1. bare Ta(110), surface Ta atom (bonded to 10 Ta, and to C of the adsorbate; level with the adsorbate-free surface's top heavy atom) beside reacted Pt(MeCp)Me3 (split into C8H13Pt (on Ta) and CH3 (on Ta)), coverage 0.81 per nm²: r2SCAN+rVV10 (remark: other products may be lower) shortest bond length Ta-Ta 2.77 Å, longest bond length Ta-Ta 3.33 Å, bond length Ta-C (to the adsorbate) 2.34 Å